gaseous SeEt2, name: diethylselenium by ωB97M-V//ωB97X-D3(BJ) -> vertical ionization potential 8.08 eV
unfunctionalized hexagonal La$_{2}$O$_{3}$(0001), reaction La* + 3 HCl(g) + 2 PMe3(g) → La vacancy holding 3 H + LaCl3(PMe3)2(g) at a top La atom (originally bonded to 6 O), cell area 1.20 nm² by r2SCAN+rVV10 (remark: not checked against measurements; the last uptake includes an O atom's return to its site) -> overall energy of reaction per atom etched -3.25 eV
beta-Ga$_{2}$O$_{3}$, C interstitial, total spin moment of 1 μB in the -1 charge state and 0 μB in the -2 charge state by HSE06 (remark: the host also self-traps holes; such values missed their lab check) -> emission FWHM at 0 K for hole capture in charge state -2 0.55 eV
amorphous SiO2 with 4.1 OH per nm², reaction O-H* + Ru(EtCp)(dmpd) → O-Ru(EtCp)* + Hdmpd (Ru(EtCp)(dmpd) = (2,4-dimethylpentadienyl)(ethylcyclopentadienyl)ruthenium) at a full inhibitor layer of bis(dimethylamino)dimethylsilane (bound by SiMe2(NMe2)2 + H* → SiC4H12N* + C2H7N; 2.1 per nm²), less one molecule per cell,, 1.45 nm² cell by ωB97M-V//r2SCAN+rVV10 (remark: not checked against measurements; one patch of a glass that a learned potential made; the reference layer relaxed to a lower form; the slab has a lower form) -> adsorbed-product state energy with respect to the isolated reactants 0.03 eV, overall reaction energy, separated reactants to separated products 0.95 eV
a shorted capacitor of wurtzite AlN (0001) between CoSi2(110) electrodes, 8 cation planes thick, fluorite-type CoSi2 strained to fit the film, abrupt single-domain model, at the interface that the polarization points away from by r2SCAN+rVV10 (remark: not checked against measurements) -> N$_{contacts}$/A for Al(film)–Co(electrode) 6.0 per nm², d$_{min}$(Al_film–Co_electrode) 2.49 Å, average Al–Co contact length (Al in the film, Co in the electrode) 2.66 Å, N$_{contacts}$/A for Al(film)–Si(electrode) 7.2 per nm², d$_{min}$(Al_film–Si_electrode) 2.73 Å, average Al–Si contact length (Al in the film, Si in the electrode) 2.74 Å
ZrIr (Cmcm), averaged over orientations, single crystal with fully diffuse surfaces by RPBE + a Boltzmann size-effect model (remark: not checked against measurements; its bulk resistivity comes from a calculation that missed its lab check) -> line resistivity at 295 K (5 nm CD, aspect ratio 1) 77.6 uOhm cm, line resistivity at 295 K (10 nm CD, aspect ratio 1) 49.9 uOhm cm, line resistivity at 295 K (20 nm CD, aspect ratio 1) 35.8 uOhm cm, line resistivity at 295 K (50 nm CD, aspect ratio 1) 27.3 uOhm cm
underdense amorphous InGaZnO$_{4}$ of density 4.75 g/cm³, O atom (bonded to 1 In, 1 Ga and 2 Zn; 3.78 Å from the defect) at an O vacancy holding one H (charge +1; as H on metal; the missing O was bonded to 2 In, 1 Ga and 1 Zn; nearest metals Zn at 2.1 Å, Ga at 2.2 Å, In at 2.6 Å, In at 2.7 Å and Ga at 3.3 Å) by r²SCAN (remark: such values missed their lab check; a learned potential made the glass) -> oxygen-17 quadrupolar coupling C_Q -2.81 MHz, η (EFG) 0.26
CH$_{2}$CHCHO/Ni(111) by r2SCAN+rVV10//rev-vdW-DF2 (remark: the same calculation in rev-vdW-DF2 missed its lab check on binding energies) -> harmonic Gibbs free energy of adsorption at 10 Pa and 200 °C -0.86 eV, harmonic Gibbs free energy of adsorption at 10 Pa and 300 °C -0.58 eV, harmonic Gibbs free energy of adsorption at 10 Pa and 400 °C -0.30 eV
the reaction Mo(NH)Cl* → Mo(NH)* + Cl* on Mo/N-terminated β-Mo2N(001) by r2SCAN+rVV10//rev-vdW-DF2 (remark: this method puts whole depositions too far uphill; the program warned about an electronic state) -> ΔE$_{r}$ (each adsorbed species calculated separately) 0.95 eV
free pair of neutral lithium and bromine atoms, lowest state identified, atoms colliding head-on, vs. initial relative kinetic energy by scalar-relativistic CCSD(T) (remark: not checked against measurements; less sure, as one determinant describes the pair poorly) -> minimum internuclear distance at a collision energy of 3000 eV 0.1678 Å
β-Si$_{3}$N$_{4}$(0001) slab carrying 6.0 OH and 6.0 NH surface groups per nm², reaction O-H* + Mo(NtBu)2(NMe2)2 → O-Mo(NtBu)2(NMe2)* + HNMe2 (Mo(NtBu)2(NMe2)2 = bis(tert-butylimido)bis(dimethylamido)molybdenum), supercell area of 1.50 nm² by r2SCAN+rVV10 (remark: not checked against measurements; the slab has a lower form) -> adsorbed-product state energy with respect to the isolated reactants -1.77 eV, overall reaction energy, separated reactants to separated products -1.25 eV, energy cost of desorbing the volatile by-product 0.52 eV
gaseous SMe, name: methanethiyl radical by ωB97M-V//ωB97X-D3(BJ) -> S(3p) character of the hole left by vertical ionisation 93 %, H(1s) character of the hole left by vertical ionisation 6 %, RMS radius of the vertically ionized orbital 1.4 Å